First-principles data

amorphous SiO2 with 4.1 OH per nm², reaction [C2H3O2]* + Mo(cht)(CO)3 → [C2H3O2]Mo(cht)(CO)2* + CO (Mo(cht)(CO)3 = tricarbonyl(cycloheptatriene)molybdenum) at a full inhibitor layer of acetic acid (bound by AcOH + OH* → C2H3O2* + H2O; 3.4 per nm²), 1.45 nm² cell, gas at 10 Pa by transition-state theory on optB88-vdW//r²SCAN+rVV10 (remark: not checked against measurements; an unconfirmed saddle; one patch of a glass that a learned potential made; the slab has a lower form; with estimated vibrations) -> log10 of the net rate per site in s⁻¹, ignoring competing reactions (150 °C) -8.7, log10 of the net rate per site in s⁻¹, ignoring competing reactions (250 °C) -7.2, log10 of the net rate per site in s⁻¹, ignoring competing reactions (350 °C) -6.2